DFT results

r2SCAN+rVV10 gives BuNH2 adsorbed on bare monoclinic WO3(001) (intact molecule, surface coverage 0.92 nm^-2) a shortest bond from adsorbate N to surface W of 2.34 Å, a shortest hydrogen bond (N-H···O, from the adsorbate's H to the acceptor) of 2.10 Å, a largest change in C-N bond length on adsorption of 0.027 Å and a largest change in C-C bond length on adsorption of -0.012 Å. vdW-DF2 predicts that imidazole adsorbed on W(110), with half a layer of O in threefold hollows (2×1) (intact molecule, surface coverage 0.88 nm^-2) (remark: at best metastable, as a reacted form is lower in r2SCAN+rVV10) has a shortest bond from adsorbate N to surface W of 2.35 Å.